First-principles data

| compound | space group | theory | result |
|---|---|---|---|
| LiPtF6 | R-3 | r²SCAN | absolute local spin moment on Pt including SOC 0.21 μB; total spin magnetization with SOC 0.52 μB per formula unit |
| Mn6Sn2CN | P4/mmm | r²SCAN | hyperbolic spectral bandwidth Δ(ħω) 0.00 eV; average imaginary part of the interband relative permittivity (800–2500 nm) 33 |
| PbLu2S4 | Pnma | r2SCAN shifted to the HSE06 gap with spin–orbit coupling | static index of refraction (electronic only) 2.70; ion-clamped dielectric constant 7.31; n(589 nm) 2.93; long-wavelength Δn 0.013; birefringence value (Δn) at λ = 589 nm 0.006; energy at which direct absorption first reaches 1 per micrometre 2.94 eV |
| C8H4Cu3N7 | C2/c | r2SCAN+rVV10 | effective mass of electrons 22.00 mₑ |
| ScPt4In3 | I4/mmm | r²SCAN | shear modulus 25.5 GPa; E 72.5 GPa; lateral contraction ratio ν 0.42; D_calc 13.8 g/cm³; bulk modulus 158 GPa; elastic anisotropy index Aᵁ 21 |
| YZrZn17 | R3m | r²SCAN | average net Bader charge per Y atom 1.61 e; average net Bader charge per Zr atom 1.45 e; average net Bader charge per Zn atom -0.18 e |
| Mg3CuZn2 | Cmmm | r²SCAN | heat of formation -0.07 eV/atom |
| MnPt5Bi | P4/mmm | r²SCAN | shortest Mn–Pt bond length 2.76 Å; shortest Pt–Pt bond length 2.76 Å; shortest Pt–Bi bond length 2.83 Å |